{"formula": "CaHI", "case": "sheet", "xc": "HSE12", "computed max. energy gap near EF [eV]": 5.197, "computed electronic gap between occupied and empty levels [eV]": 5.197}
{"formula": "HfSi2C3", "sg": "P3m1", "case": "B substituting for Si (site 3 of 4), 1 in 16", "xc": "r²SCAN", "computed max. energy gap near EF [eV]": 0.908, "computed electronic gap between occupied and empty levels [eV]": 0.000}
{"formula": "tetragonal Rb2NaLiTe2", "sg": "P-4m2, #115", "case": "Va(Te)[0] defect, 24-atom cell", "xc": "HSE06", "computed max. energy gap near EF [eV]": 1.619, "computed electronic gap between occupied and empty levels [eV]": 1.053}
{"formula": "rhombohedral Li3TaSSe3", "sg": "R3m, #160", "case": "Cl(Se) defect, 1 in 12", "xc": "HSE06", "computed max. energy gap near EF [eV]": 2.148, "computed electronic gap between occupied and empty levels [eV]": 1.418, "total spin moment ms of the cell [Bohr magnetons]": 1, "maximum spin magnetic moment on a single atom [Bohr magnetons]": 0.470}
{"formula": "monoclinic Sc5Ga2N7", "sg": "C2/m, #12", "case": "Va(N)[0] defect (site 4 of 4), 42-atom cell", "xc": "r2SCAN+rVV10", "computed max. energy gap near EF [eV]": 0.497, "computed electronic gap between occupied and empty levels [eV]": 0.000}
{"formula": "ramsdellite-type titanium dioxide", "experiment": "TiO2 (anatase, I41/amd): band gap = 3.21 eV", "xc": "DSH", "computed max. energy gap near EF [eV]": 5.169, "computed electronic gap between occupied and empty levels [eV]": 5.169}
{"formula": "CdZn7S8", "sg": "Pm", "xc": "HSE06", "computed max. energy gap near EF [eV]": 3.117, "computed electronic gap between occupied and empty levels [eV]": 3.117}
{"formula": "CdZn6Te7", "sg": "R3m", "case": "neutral Te vacancy (site 5 of 7), 42-atom cell", "xc": "HSE06", "computed max. energy gap near EF [eV]": 1.837, "computed electronic gap between occupied and empty levels [eV]": 1.837}